{"formula": "perovskite SrHfO3 with 2 Er substituting for Hf and 1 O vacancy per 8 formula units", "case": "cell relaxed to zero stress, most favorable configuration found, in space group Pm, pseudocubic coordinate system with a ≤ b ≤ c", "xc": "LDA", "remark": "not checked against measurements; includes local shifts around the defects", "polar displacement parallel to a averaged over hafnium sites [angstrom]": 0.000, "average polar displacement of Hf along b [angstrom]": 0.025, "avg. Hf polar shift ∥ c [angstrom]": 0.028, "polarization estimated from nominal ionic charges [μC cm⁻²]": 3.3}